First-principles data

With ωB97X-D3(BJ), we obtain for the transition state of the gas-phase reaction Si(CH3)3(NHSi(CH3)3) + SiH(OSiH3)3 → SiH(CH3)3 + Si(CH3)3(NHSi(OSiH3)3) (singlet path; second reactant: a molecular model of a hydride; surface modeled: silica) an imaginary frequency magnitude of 198 1/cm, a silicon–silicon distance for the additional bond joining the two reactants of 2.89 Å, a Mayer bond order for the extra Si-Si bond linking the two reactants of 0.14 and a Hirshfeld charge of the first reactant fragment of 0.13 e.

Calculations on the gas-phase reaction CoCl2(thf) → CoCl2 + THF (thf: tetrahydrofuran) with a collision-limit estimate on CCSD(T)//PBE0-D3(BJ) (remark: not checked against measurements) yield a common logarithm of an upper bound on the high-pressure-limit rate constant in s⁻¹ at 200 °C of 6.0, a common logarithm of an upper bound on the high-pressure-limit rate constant in s⁻¹ at 300 °C of 7.9 and a common logarithm of an upper bound on the high-pressure-limit rate constant in s⁻¹ at 400 °C of 9.3.

Calculations on the reaction N-MoCl4* + N2H4 → N-MoCl3(NHNH2)* + HCl (co-reactant's ligand exchange; following N-H* + MoCl5 → N-MoCl4* + HCl; the grafted Mo is bonded to one N of the surface; one surface proton has also moved) on β-phase Si₃N₄(0001) with surface group densities of 6.0 nm⁻² (NH₂) and 6.0 nm⁻² (NH) (1.50 nm² cell) with transition-state theory on RPBE//r²SCAN+rVV10 (remark: r2SCAN+rVV10 missed its lab check on barriers; a lower path may exist; the products lie above the transition state; the saddle may be that of another motion) yield a log10 of the rate coefficient in s⁻¹ for crossing the barrier out of the adsorbed state at 300 °C of 5.6 and a log10 of the rate coefficient in s⁻¹ for crossing the barrier out of the adsorbed state at 400 °C of 6.8.

Calculations on a Mg substitutional on Al (Mg_Al) in α-aluminum(III) oxide [R-3c, rhombohedral] (in its lowest form at each charge) with DD-r²SCAN (remark: the supercell may bias an open shell's anisotropy; not checked against measurements) yield a linear strain dependence of the formation energy under in-plane biaxial tension on (001), defect charge +1, Fermi level pinned at the valence band edge of -124 meV/%, a strain derivative of the defect formation energy for uniaxial stress along [100] (tensile strain positive), charge state +1, EF at the VBM, minimum over defect orientations of -72 meV/% and an upper limit over orientations of the formation energy vs. tensile strain slope, uniaxial stress along [100], charge +1, Fermi energy at the valence band edge of -13 meV/%.